At the r2SCAN + SOC level, hole carriers in BiCa2MgSb (space group No. 36) (remark: The undoped crystal's own electrons and holes change the coefficient by 10 μV/K or more up to 10¹⁹ per cm³ at 600 K and up to 10¹⁹ at 900 K, and the second set's often at heavier doping and lower temperature too. Those values hang on the gap, and on giving electrons and holes the same relaxation time. r2SCAN usually makes a gap too narrow. HSE06 gives these bands a gap of 0.35 eV) shows a Seebeck coefficient at 600 K (doping 1e+18 per cm³) of 110 μV/K, a Seebeck coefficient at 600 K (doping 1e+19 per cm³) of 216 μV/K and a Seebeck coefficient at 600 K (doping 1e+20 per cm³) of 103 μV/K.